Calculated properties

We ran HISS on the Be_Al–V_Al complex in wurtzite AlN (net spin moment: 1 μB for charge +1, 0 μB for charge 0, metastable defect configuration for charge 0) (remark: the same atoms are lower as another defect; this method missed its lab check) and found that its (+/0) level relative to the valence band maximum is 2.06 eV and its (+/0) level's depth below the conduction band minimum is 4.56 eV. When B on Te's site in 2H-MoTe2 (P63/mmc) is calculated with DD-RSH-CAM, the (0/−) level relative to the valence band maximum is 0.36 eV and the (0/−) level's depth below the conduction band minimum is 0.78 eV. We ran DD-RSH-CAM on Ag_i in β-Ga2O3 (C2/m) (remark: a lower state may be missing; less sure for a partly filled d or f shell; a charge may not be stable; the carriers may be the host's own; the host's gap may be too wide; this method missed its lab check) and found that its (4+/3+) level relative to the valence band maximum is 0.59 eV and its (4+/3+) level's depth below the conduction band minimum is 5.16 eV. We ran HSE06 on substitutional Rh on the Mo site in freestanding 2H-MoS2 monolayer (remark: such values missed their lab check) and found that its (0/−) level relative to the valence band maximum is 1.62 eV, its (0/−) level's depth below the conduction band minimum is 0.60 eV and its (0/-1) charge transition level relative to the vacuum level is -4.76 eV. We ran r2SCAN+rVV10 on r2SCAN geometries on a single Co impurity in hydrogenated a-SiC with 42% H (ensemble mean over amorphous models, lowest-energy site in each) (remark: not checked against measurements; the glass is a bond-switching model) and found that its (+/0) level relative to the valence band maximum is 0.73 eV and its (0/−) level relative to the valence band maximum is 1.76 eV. We ran DD-RSH-CAM on Cr_Ta in B-Ta2O5 (C2/c) (remark: less sure for a partly filled d or f shell; this method missed its lab check) and found that its (+/0) level relative to the valence band maximum is 0.32 eV, its (+/0) level's depth below the conduction band minimum is 5.33 eV, its (0/−) level relative to the valence band maximum is 1.27 eV, its (0/−) level's depth below the conduction band minimum is 4.38 eV, its (−/2−) level relative to the valence band maximum is 2.37 eV and its (−/2−) level's depth below the conduction band minimum is 3.29 eV. When C_Zr in t-ZrO2 is calculated with HSE06 (remark: the host's gap may be too narrow), the (4+/2+) level relative to the valence band maximum is 1.54 eV, the (4+/2+) level's depth below the conduction band minimum is 4.19 eV, the (2+/0) level relative to the valence band maximum is 1.85 eV, the (2+/0) level's depth below the conduction band minimum is 3.88 eV, the (0/4−) level relative to the valence band maximum is 4.53 eV and the (0/4−) level's depth below the conduction band minimum is 1.21 eV. When W_B in c-BAs is calculated with G0W0 from r2SCAN + r2SCAN relaxation energies (remark: spin-orbit coupling matters here, and is left out; less sure for a partly filled d or f shell; a charge may not be stable; not converged with the cell's size; not checked against measurements), the (−/2−) level relative to the valence band maximum is 1.90 eV. When interstitial Cl in wurtzite CdSe (P63mc) is calculated with r2SCAN+rVV10 with HSE06 band edges (remark: a lower state may be missing; spin-orbit coupling matters here, and is left out; the guest may have taken a host atom's site), the (+/−) level relative to the valence band maximum is 0.79 eV and the (+/−) level's depth below the conduction band minimum is 0.79 eV. We ran HSE06 on V substituting for W in a free-standing 2H-WTe2 monolayer (remark: depends on the cell's size; such values missed their lab check) and found that its (+/0) level relative to the valence band maximum is -0.11 eV, its (+/0) level's depth below the conduction band minimum is 1.64 eV and its (+1/0) charge transition level relative to the vacuum level is -5.11 eV. When Rh_Si in α-Si3N4 (Wyckoff 6c, CN = 4 (N), d_avg = 1.74 Å) is calculated with G0W0 from r2SCAN + r2SCAN relaxation energies (remark: less sure for a partly filled d or f shell; the host's gap may be too narrow; not converged with the cell's size; not checked against measurements), the (+/0) level relative to the valence band maximum is 1.93 eV. We ran r2SCAN on N on C's site next to a vacancy of C in 4H-SiC (P63mc) (in its lowest form at each charge) (remark: its two charges lie on unlike sites or axes; not checked against measurements) and found that its (+/0) level relative to the valence band maximum is 1.32 eV, its rate of change with pressure of ET − EV for the (+1/0) level is 12 meV/GPa and its pressure coefficient of the (+1/0) transition level relative to the conduction band, as depth below the CBM is -10 meV/GPa.